Simulation summary

r2SCAN+rVV10 gives the tetragonal (P42/nmc) phase of ZrO2 doped with Co on 6.25% of cation sites, with 3.12% of the O sites vacant for charge compensation (σ = 0, single SQS configuration, Zr30Co2O62) an effective coordination number around Co of 4.8, a mean bond length around Co of 2.070 angstrom, an effective coordination number around Zr of 6.7, a mean bond length around Zr of 2.152 angstrom, an effective coordination number around O of 3.4 and a mean bond length around O of 2.149 angstrom.